Computed values

As4Sn3Y in Pm-3m
functional: OFR2
remark: doubtful: it includes the strain energy of another functional's geometry
enthalpy of mixing ΔH_mix from the Fm-3m end members SnAs and YAs: 68.81 meV atom⁻¹